Formula & System & Functional & Remark & Result \\
\hline
otherwise H-covered Si(001)-2×1 & band of the umbrella of SiH3 bonded to Ge (one mode per cell) at the reacting site after the step SiH4(g) → SiH3* + H* (at the two atoms of one dimer (bare Ge and bare Ge)), 2.4 nm² cell & r²SCAN+rVV10 & the product may have lower forms & harmonic frequency 853 cm-1; harmonic freq. (deuterated, H → D) 633 cm-1 \\
α-cristobalite SiO$_{2}$(101) surface with 4.9 single silanol groups per nm² & band of the antisymmetric Si-H stretch of SiH2 bonded to I and O (one mode per cell) at the reacting site before the step O-SiH2I* + H2O → O-SiH2(OH)* + HI (earlier: SiH2I2 binds at O-H and loses I as HI), 1.6 nm² cell & rev-vdW-DF2 & such values missed their lab check in r2SCAN+rVV10 & harmonic frequency 2209 cm-1 \\